BeP2O4F4 (I-4) by r²SCAN+rVV10 => cell volume per atom 25 Å³/atom
Ba2GaTaO6 (Fm-3m, cubic) by r²SCAN => heat of formation -3.0 eV/atom
KMoF6 (P42/mcm, tetragonal) by PBE => density 2.90 g/cc, formation energy with respect to competing phases -57 meV/atom, E_coh 4.45 eV/atom
BaSiF6 (F-43m) by r²SCAN => r2SCAN electronic dielectric constant 1.91